At the r2SCAN+rVV10 level, a Cl atom (in AlCl2; bonded to Al, and to Al of the surface) of reacted AlCl3 (split into AlCl2 (on Al and F) and Cl (on Al)) on AlN(0001), with three F for every four top Al atoms (coverage 1.00 per nm²) (remark: the slab has an unscreened polarization field; other products may be lower) shows a bond length Cl-Al of 2.20 Å, a bond length Cl-Al (to the surface) of 2.30 Å and a height above the adsorbate-free surface's top heavy atom of 0.5 Å. According to ωB97M-V/C-PCM//B3LYP-D4, the aqueous cleavage of the Ge-Si bond of GeH-Si at a corner of a ten-atom cage cut from silicon and capped with H, as on a (111) face, with Si elsewhere (a cluster model of SiGe) by HF2⁻ (direct reaction in 1 M etchant without forming an adduct, 3 extra explicit solvent waters) (remark: this method missed its lab check) has a Gibbs energy of the reactant complex relative to the separated reactants (25 °C) of 40.3 kJ/mol, a Gibbs energy of the transition state relative to the separated reactants (Ge-F forms, Ge-Si breaks and H transfer, 25 °C) of 177.0 kJ/mol and a Gibbs energy of the product complex relative to the separated reactants (25 °C) of 43.2 kJ/mol. According to LAK on r2SCAN geometries, an O atom (bonded to 1 In, 1 Ga and 2 Zn at 1.84 to 2.14 Å) in amorphous In-Ga-Zn oxide (In:Ga:Zn = 1:3:2) (defect-free, quenched sample 2) (remark: such values missed their lab check; a learned potential made the glass) has a quadrupole coupling C_Q of ¹⁷O of 2.67 MHz. According to PBEsol ΔSCF on r2SCAN geometries, a defect pair of a F-on-N substitution and H in an interstitial position in wurtzite gallium nitride (charge +1, atom: N with 4 Ga at 1.91 to 1.97 Å, 3.3 Å from the defect) (remark: such values missed their lab check) has a core-level N 1s binding-energy shift (relative to the perfect crystal) of 0.62 eV. According to PBEsol on HSE06 geometries, a Cl substitutional in carbon (Fd-3m) (charge 0, spin 3/2, about C2v symmetry, nucleus: C with 4 C at 1.52 to 1.55 Å, 2.3 Å from the atom with the most spin, mean of 2 alike) (remark: the ground state is unsure) has an isotropic ¹³C hyperfine coupling a of 9.04 MHz, an axial ¹³C hyperfine coupling b (A∥ = a + 2b) of 0.72 MHz and a net spin on the atom (in its Voronoi cell) of 0.022 electrons. According to PBEsol ΔSCF on r2SCAN+rVV10 geometries, a C atom (bonded to 3 H, N and Hf) of intact adsorbed Hf(NEtMe)4 on hydroxylated monoclinic HfO2(-111), with 2.3 terminal OH and 2.3 bridging OH per nm² (coverage 0.76 per nm²) (remark: its lab check passed, but had no case like this) has a core-level C 1s binding energy (from the vacuum level of the adsorbate-free surface, calibrated to one measured line) of 289.94 eV. At the HSE06 ΔSCF level, a Si atom (bonded to 3 O at 1.61 to 1.64 Å and 1 Si at 2.57 Å; 1.3 Å from the defect's centre; 4.6 Å into the amorphous SiO2 from the interface at the Si face (0001) of 4H-SiC) at an O vacancy (charge 0; 4.6 Å into the amorphous SiO2 from the interface at the Si face (0001) of 4H-SiC) in a stack of nitrided SiO2 on the polar faces of 4H-SiC (remark: atoms' shifts narrowly missed their lab check; one small model of the interface; the frozen core made Si's shifts 12% too large in test molecules) shows a core-level Si 2p binding-energy shift (relative to the same atom without the defect) of -0.66 eV. At the r2SCAN on r2SCAN+rVV10 geometries level, a surface Al atom (bonded to F and 3 O; 1.6 Å below the adsorbate-free surface's top heavy atom) beside intact adsorbed AlEt3 on amorphous Al2O3 surface at a coverage of 7.2 F atoms per nm² (adsorption density 0.90 nm⁻²) (remark: one small patch, and a learned potential made the glass; the surface is metastable, as it has a lower form; partly dissociated, with a bond stretched by over 18%; a bond of the surface opens) shows a Bader charge of Al (ground state) of 2.49 e and a Bader charge of Al (with the core hole, counting its charge) of 2.95 e. At the r2SCAN+rVV10 level, the reaction PH3(g) + CH3* → PH2* + CH4(g) (exchange with a surface group; the molecule's H atom bonds to the surface group's C atom, and the rest of the molecule stays on the surface) at a surface Ga atom on GaP (001) (2x4 mixed-dimer reconstruction, otherwise clean) (P-H at a neighbouring site, 2.36 nm² periodic surface cell) shows a zero-point correction to the activation barrier (from the adsorbed state) of -0.10 eV, a zero-point correction to the transition-state energy (relative to the separated reactants) of -0.04 eV, a zero-point correction to the adsorption energy before reaction of 0.06 eV and a zero-point correction to the reaction energy (from the separated reactants to the separated products) of 0.06 eV. At the RPBE//rev-vdW-DF2 level, the reaction of gaseous Ru(CO)4 with 6 Al(CH3)3(g) to give solid RuAl6, 4 CO(g) and 18 CH3(g) (remark: this method missed its lab check, putting depositions too far uphill) shows an electronic reaction energy of 29.87 eV, a reaction free energy with each gas at 1 bar (200 °C) of 18.83 eV, a reaction free energy with each gas at 1 bar (300 °C) of 16.88 eV and a reaction free energy with each gas at 1 bar (400 °C) of 14.96 eV. According to LAK, Ca3Au (Pnma) (r2SCAN structure, axes c < a < b) has a ballistic conductance per area (across the (111) plane) of 0.344 ×10¹⁵ S/m². According to PBEsol + Landauer transport, the (1 0 11)[010] symmetric tilt grain boundary in C11b WSi2 (remark: the same calculation in r2SCAN missed its lab check on pure metals' clean boundaries; sensitive to the cell, as the crystal has few channels) has a specific resistance of 8.82 fΩ m², a mean electron reflection probability of 58.4 % and a Landauer conductance per area of 0.06626 ×10¹⁵ S/m².